Simulation summary

HSE gives Y2H2O2SeS in Pm (on the lattice of In2H2O2SeS) a theoretical E<sub>g</sub>^dir of 3.422 eV.
r²SCAN predicts that Y6O in P-31m has a bulk resistivity at room temperature of 85.2 micro-ohm cm.